Si(100)-(2×1):H with one H per dimer atom versus amorphous SiO2 with 4.1 OH nm⁻², initial uptake of tricarbonyl(trimethylenemethane)ruthenium after the inhibitor trimethoxy(propyl)silane (100 Pa; a layer with a one-molecule gap in each cell wherever it stays), gas-phase precursor at a pressure of 10 Pa; transition-state theory on ωB97M-V//r2SCAN+rVV10 (no better than guessing on published processes) (remark: r2SCAN+rVV10 missed its lab check on sticking probabilities; first steps on ideal surfaces, not a film's selectivity; one patch of a glass that a learned potential made; the limits are for a further step that takes 1 s or no time; the reference surface relaxed to a lower form; the slab has a lower form; this approach missed its lab check on selectivity; uptake on H-terminated Si is rough); lower limit of log10 of the uptake rate on H-terminated Si over that on SiO2 (350 °C): -6.3; upper limit of log10 of the uptake rate on H-terminated Si over that on SiO2 (350 °C): -3.5